DFT results

Formula  Symmetry  Method  Barrier to sliding [meV/Å²]  Barrier to sliding, at the harder gap if there are two [meV/Å²]
SSeTa  P3m1  r²SCAN+rVV10  2.35  2.35